{"compound": "Cu₂AsBr", "space_group": "P3m1, #156", "system": "+3% [11-20] uniaxial strain", "method": "GGA-PBEsol", "volume [Å^3/atom]": 20}
{"compound": "RbLiTa₂O₆", "space_group": "Fm-3m, #225", "system": "at p = 2.5 GPa", "method": "PET-OMat-S (machine-learned potential)", "min. optical phonon freq. at Γ (imag. as negative) [1/cm]": -203.5}
{"compound": "Ba₂TiNbO₆", "space_group": "Fm-3m, #225", "method": "MACE-MPA-0 (machine-learned potential)", "Voigt–Reuss–Hill shear modulus [GPa]": 87.37, "Young's modulus (Voigt–Reuss–Hill average) [GPa]": 220.9, "c11 [GPa]": 267.3, "c12 [GPa]": 100.7, "c44 [GPa]": 90.20, "Poisson's ratio from the Hill-averaged bulk and shear moduli": 0.264}
{"compound": "Y₄Bi₃Sb", "space_group": "Pm-3m, #221", "system": "shear strain of +3% between the [110] and [001] directions", "method": "MACE-MPA-0 (machine-learned potential)", "min. optical phonon freq. at Γ (imag. as negative) [1/cm]": 44.66}